Computed values

baddeleyite-type HfO$_2$, S-C pair (S$_\text{O}$–C$_\text{O}$), 0 charge state, on two oxygen sites, the first with 3 hafnium neighbors at 2.04–2.14 Å, the second with 4 at 2.14–2.25 Å | DFT (r2SCAN) (remark: such values missed their lab check, which had only other elements; the frozen core may make Hf's shifts 10 to 20% too large) | initial-state chemical shift of the hafnium 4f binding energy for one atom 2.1 Å from the centre of the defect, referenced to the perfect lattice: -0.42 eV | initial-state chemical shift of the hafnium 4f binding energy for one atom 2.6 Å from the centre of the defect, referenced to the perfect lattice: 0.12 eV | Hf 4f binding energy shift from the defect-free crystal in the initial-state approximation, for one atom 2.7 Å from the defect centre (lower value of 2 site types at this distance): -0.37 eV | initial-state Hf 4f core-level binding energy shift relative to the pristine crystal for an atom 2.7 Å from the defect center (higher value of 2 inequivalent site types at that distance): 0.07 eV | initial-state chemical shift of the hafnium 4f binding energy for one atom 2.9 Å from the centre of the defect, referenced to the perfect lattice: -0.46 eV | initial-state chemical shift of the hafnium 4f binding energy for one atom 4.0 Å from the centre of the defect, referenced to the perfect lattice: 0.15 eV